Crystal; System; Method; Remark; Quadrupole coupling eQVzz/h of ⁹³Nb [MHz]
baddeleyite-type hafnia; Sn atom occupying a Hf lattice site next to a Nb atom occupying a Hf lattice site, charge 0, spin 1/2, about C1 symmetry, nucleus: Nb with 7 O at 1.98 to 2.27 Å, part of the defect and with the most spin; r2SCAN on HSE06 geometries; not checked against measurements; 116